Computed values

Calculations on WTiMo2Se8 (Pmm2) with GFN1-xTB (tight binding) (remark: doubtful: it relaxed to a cell whose proportions differ from the given one's by over 8%) yield a DOS within ~0.4 eV of E_F of 0.479 states/eV per atom.
Calculations on selenium replacing tellurium (Se_Te) (site 3 of 6) in BiSb3Te6 (C2) (site fraction 1/18) with DFT (r2SCAN) yield a DOS within ~0.4 eV of E_F of 0.534 states/eV per atom.